DFT results

Crystal	System	Functional	Remark	Ta 4f7/2 core-electron binding energy (CEBE) from E$_{F}$ on a scale anchored to one measured line [eV]
structurally distorted (100)-oriented cubic TaN with a bare surface	surface Ta atom (bonded to 5 N, and to F and Mo of the adsorbate; 0.2 Å below the adsorbate-free surface's top heavy atom) beside reacted MoF6 (split into F5Mo (on N and Ta) and F (on Ta)), coverage 0.65 per nm²	r2SCAN ΔSCF on r2SCAN+rVV10 geometries	its lab check passed, but had no case like this; the thin slab distorts; the surface is metastable, as it has a lower form; the slab is probably too thin, so it may be 0.4 eV off; its calibration, in a metal, may not carry over; other products may be lower	24.42